Computed values

formula & space group & method & absorption of a small sphere in water (400 to 700 nm) [μm²/μm³] & absorption of a small sphere in water (700 to 1350 nm) [μm²/μm³] \\
\hline
orthorhombic Mg$_{3}$Pd & Cmcm, orthorhombic & r2SCAN meta-GGA & 16 & 2.7 \\
rhombohedral Ba$_{8}$IrPt$_{3}$ & R-3m, rhombohedral & r2SCAN+rVV10 & 24 & 13 \\
hexagonal Mg$_{14}$NiBi & P-6m2, hexagonal & r2SCAN meta-GGA & 7.7 & 2.3 \\
tetragonal ScGaGe$_{2}$ & I4/mmm, tetragonal & r2SCAN meta-GGA & 7.3 & 2.7 \\
YbIr2Si2 & I4/mmm & r2SCAN meta-GGA & 20 & 5.9 \\
tetragonal ScZr$_{2}$Sb$_{2}$ & P4/mbm, tetragonal & r2SCAN meta-GGA & 15 & 4.8 \\
NiPdRhS4 & Imma & r2SCAN meta-GGA & 15 & 6.7 \\
orthorhombic BaNi$_{2}$Si$_{2}$ & Cmcm, orthorhombic & r2SCAN meta-GGA & 22 & 7.3 \\
orthorhombic Mg$_{3}$Rh$_{2}$Cu & Cmmm, orthorhombic & r2SCAN meta-GGA & 22 & 4.5 \\
Mg4Cu2In5 & P2/m & r2SCAN meta-GGA & 8.0 & 1.3 \\
orthorhombic PdIn & Cmcm, orthorhombic & r2SCAN meta-GGA & 30 & 3.0 \\
Sr5YS6 & C2/m & r2SCAN+rVV10 & 0.91 & 20 \\
tetragonal Ba$_{2}$CuZn$_{7}$ & P-4m2, tetragonal & r2SCAN meta-GGA & 22 & 4.2 \\
trigonal Sc$_{3}$AsP$_{2}$ & P-3m1, trigonal & r2SCAN meta-GGA & 13 & 4.1 \\
Cu3Ag2Ga8 & P2/m & r2SCAN meta-GGA & 9.0 & 2.6 \\
tetragonal Y$_{2}$Cu$_{3}$Ga$_{4}$Al & P-4m2, tetragonal & r2SCAN meta-GGA & 17 & 7.0 \\
SrRuSi & P4/nmm & r2SCAN meta-GGA & 21 & 13 \\
CoGe2 & Pnnm & r2SCAN meta-GGA & 7.5 & 4.0 \\
Sc6Sb3TeSe2 & C2/m & r2SCAN meta-GGA & 14 & 11 \\
trigonal SbSe$_{2}$ & P-3m1, trigonal & r2SCAN+rVV10 & 5.8 & 6.5 \\
cubic Fe$_{7}$Rh & Im-3m, cubic & r2SCAN meta-GGA & 14 & 5.5 \\
hexagonal LaPt$_{4}$Zn$_{6}$ & P-6m2, hexagonal & r2SCAN meta-GGA & 20 & 3.3 \\
W2Fe & I4/mcm & r2SCAN meta-GGA & 8.6 & 3.2 \\
rhombohedral La$_{2}$Rh$_{3}$In & R-3m, rhombohedral & r2SCAN meta-GGA & 13 & 4.2 \\